DFT results

[DFT-r2SCAN] NaZn2InTe4 (I-42m): average volume per atom = 33 Å³ per atom
[r²SCAN+rVV10] Sc3SiTe2 (C2/m): average volume per atom = 24 Å³ per atom
[r²SCAN+rVV10] MgZnSi2P4 (I-4), (100)-oriented surface: surface formation energy = 1.2 J m-2
[DFT-r2SCAN] Sc2GeO5 (P2_1/c): aa component of the lattice thermal conductivity tensor at 300 K (BTE with r2SCAN force constants) = 1.95 W/m·K, lattice thermal cond. κ_latt ∥ b (T = 300 K, r2SCAN, Boltzmann eq.) = 2.19 W/m·K, lattice thermal conductivity κL in the c direction at 300 K from the phonon BTE with the r2SCAN functional = 2.22 W/m·K, Λ at κ_cum/κL = 0.5 (r2SCAN phonon BTE, 300 K) = 7.0 nm, directionally averaged lattice thermal conductivity κl at 300 K for a monoisotopic composition (Peierls–Boltzmann equation, r2SCAN) = 2.12 W/m·K, four-phonon contribution to the total scattering rate of heat-carrying phonons at 300 K (BTE, r2SCAN) = 17.1 %
[an optimally tuned hybrid (PBE-based, with a spin-orbit correction)] defect chalcopyrite zinc gallium telluride: computed optimally tuned hybrid-functional separation between the lowest direct gap and the fundamental gap = 0.08 eV
[strained cells' stresses (r²SCAN+U)] CaCu2O4 (I4_1/a): longitudinal elastic stiffness given to AMSET = 209 GPa
[DFT-r2SCAN] Sr6YGa(BO3)6 (R-3), (02-21)-oriented surface: surface formation energy = 1.0 J m-2
[r²SCAN with independent particles and HSE06's gap, at 589 nm] Y4O4S3 (Amm2): birefringence at 589 nm (if below the direct band gap) = 0.600, refractive index n at 589 nm (below the direct band gap) = 2.40
[an optimally tuned hybrid (PBE-based, with a spin-orbit correction)] HgIn2O4 (Fd-3m): computed optimally tuned hybrid-functional separation between the lowest direct gap and the fundamental gap = 0.08 eV
[r²SCAN+U] Na2LiTiF6 (P21/c): ΔEf = -3.3 eV atom⁻¹
[DFT-r2SCAN] SmCdGa (P-62m), (11-20)-oriented surface: surface formation energy = 1.2 J m-2
[r²SCAN, with independent particles] GaRuO4 (Cmmm), gap: HSE06, wavelength: 332, period: 134, width: 40, height: 201: thin-film refractive index (n) at λ = 332 nm = 2.03, imaginary part of the film's refractive index at 332 nm = 0.70
[derived from AMSET without the carriers' screening of phonons (r²SCAN's bands fitted to HSE06's, with spin-orbit coupling), and from the phonons' Boltzmann equation (r²SCAN)] CsGaS2-mC16: maximum n-type thermoelectric figure of merit at 600 K (κL scaled from 300 K) = 0.237
[DFT-r2SCAN] Mg4CuIn (I422): average volume per atom = 21 Å³ per atom
[AMSET without the carriers' screening of phonons (r²SCAN's bands fitted to HSE06's, with spin-orbit coupling)] clinopyroxene magnesium metagermanate (C2/c): polar optical phonon (POP) fraction of intrinsic hole scattering at 300 K = 93 %, AMSET p-type PF_best/PF_worst at 300 K and the optimal doping for the best axis = 6.2, doping-optimised p-type AMSET power factor along the most favourable axis at 300 K = 5.1 μW/(cm K²), electrical conductivity σ computed with AMSET for 10¹⁹ cm⁻³ hole doping at 300 K = 8 S/cm, hole drift mobility μ computed using AMSET at a carrier density of 10¹⁹ cm⁻³ and 300 K = 5 cm²/Vs
[r²SCAN+rVV10] PrZnSbO (P4/nmm): bulk elastic modulus = 72 GPa